Formula; Symmetry; Method; Shear modulus G [GPa]; Elastic modulus [GPa]; Transverse contraction ratio; Mass density [g/cc]; Bulk modulus [GPa]; Universal anisotropy index A^U
tetragonal ScMo4; I4/m, No. 87; r2SCAN; 73.1; 195; 0.33; 8.67; 196; 0.43
tetragonal Au2PtIn; P4/mmm, No. 123; r2SCAN; 14.2; 41.3; 0.46; 16.7; 159; 1.9
L12 Ag3Au; Pm-3m; r2SCAN; 29.6; 81.8; 0.38; 12.5; 115; 1.1
Ba2PdPt3Ga4; P-4m2; r2SCAN; 16.7; 47.1; 0.41; 9.83; 88.5; 6.7
triclinic C10H18N8NiO2; P-1, No. 2; r²SCAN+rVV10; 6.9; 17.8; 0.30; 1.75; 12.8; 17
orthorhombic Ca2CdAs2; Cmc21, No. 36; r²SCAN+rVV10; 30.4; 75.5; 0.24; 4.54; 45.2; 0.77
trigonal trisodium hexachlororhodate (Na3RhCl6); P-31c, No. 163; r2SCAN; 9.6; 25.2; 0.32; 2.66; 22.9; 0.22
ZrNb2Sb; Cmcm; r2SCAN; 51.5; 138; 0.34; 8.15; 144; 1.0
K2NiF6; Fm-3m; r²SCAN+U; 13.0; 33.4; 0.28; 3.21; 25.3; 0.02
Y4GaTeS2; P2/m; r2SCAN; 42.8; 108; 0.26; 5.25; 73.5; 1.2
ZnRu2O6; P42/mnm; r2SCAN; 78.7; 210; 0.33; 6.31; 207; 3.3
trigonal SrPtRuO6; P312, No. 149; r2SCAN; 36.2; 97.1; 0.34; 6.36; 89.9; 1.0
hexagonal LaCo6Ge4; P-6m2, No. 187; r2SCAN; 76.9; 190; 0.24; 8.47; 118; 0.22
orthorhombic Ti2GaGe3; Amm2, No. 38; r2SCAN; 86.4; 209; 0.21; 6.69; 117; 0.21
tetragonal Ta3Ru4Zn; P4/mmm, No. 123; r2SCAN; 111; 292; 0.31; 13.9; 260; 0.14
tetragonal SrCa2Zn; P4mm, No. 99; r2SCAN; 13.8; 34.0; 0.23; 2.69; 21.1; 0.17
rhombohedral CoIr2Al4; R-3m, No. 166; r2SCAN; 79.4; 206; 0.30; 9.10; 171; 0.09
orthorhombic ScZrNi2; Amm2, No. 38; r2SCAN; 35.1; 96.1; 0.37; 6.42; 122; 0.67
trigonal Mg6RhAg2; P-3m1, No. 164; r2SCAN; 26.5; 69.7; 0.32; 4.68; 62.8; 4.2
cubic Ba2HfTaO6; Fm-3m, No. 225; r2SCAN; 99.0; 252; 0.27; 8.59; 183; 0.25
tetragonal Co2AgZn9; P4/mmm, No. 123; r2SCAN; 47.1; 124; 0.32; 8.43; 113; 1.4
triclinic AgCu2RuF8; P-1, No. 2; r2SCAN; 16.5; 44.7; 0.35; 5.17; 46.6; 3.3
tetragonal SrAlGeF; P4/nmm, No. 129; r2SCAN; 34.7; 87.0; 0.25; 4.32; 57.5; 0.25
Y4SnGeN2; P-6m2; r2SCAN; 62.5; 156; 0.25; 5.96; 104; 0.03
tetragonal Ta4WCr; P4/mmm, No. 123; r2SCAN; 70.0; 190; 0.36; 16; 219; 0.29
monoclinic Ba3Cu4Si2; C2/m, No. 12; r2SCAN; 18.8; 49.5; 0.31; 5.51; 44.2; 0.90
ZrTi3Sb4; R3; r2SCAN; 57.3; 146; 0.28; 7.31; 109; 0.21
tetragonal Ga2TeSe2; I41md, No. 109; r²SCAN+rVV10; 19.9; 48.3; 0.21; 4.99; 27.8; 0.26
hexagonal SrMg6In4; P-6m2, No. 187; r2SCAN; 20.7; 53.1; 0.29; 4.13; 41.4; 0.72
orthorhombic ScAg2Sn; Pmmn, No. 59; r2SCAN; 29.0; 77.5; 0.34; 7.82; 74.1; 1.2
tetragonal LaTeCl; P4/nmm, No. 129; r²SCAN+rVV10; 31.1; 80.1; 0.29; 5.89; 62.5; 0.24
triclinic Nd2(C2O4)3·6H2O; P-1, No. 2; r²SCAN+rVV10; 14.0; 36.9; 0.32; 2.88; 28.0; 5.1